Computed values

We ran r2SCAN on a Zn atom (bonded to 3 O; 3.86 Å from the defect) at an O vacancy (charge 0; the missing O was bonded to 1 In, 1 Ga and 1 Zn; nearest metals In at 1.5 Å, Zn at 1.7 Å, Ga at 2.7 Å, Zn at 2.9 Å and Zn at 3.5 Å) in a-InGaZnO4 at a low density of 4.75 g/cm³ (remark: not checked against measurements; a learned potential made the glass; includes a lasting rearrangement of the glass; with the core hole its sign may differ) and found that its initial-state Zn 1s core-level binding energy shift relative to the Zn average in the defect-free film is -0.11 eV and its Zn 1s BE shift (initial state only, same atom, defective minus pristine) is -0.34 eV.
We ran DD-PBE0 on HSE06 geometries on Si-site Cr (Cr_{Si}) in low quartz (silicon dioxide) (charge +1, spin 1/2, about C2 symmetry, nucleus: Si with 4 O at 1.59 to 1.69 Å, 3.15 Å from the atom with the most spin, mean of 2 alike) (remark: the isotropic part lacks core polarization) and found that its isotropic ²⁹Si hyperfine parameter A_iso is -10.1 MHz and its A_dip(²⁹Si) (A∥ = A_iso + 2A_dip) is -1.08 MHz.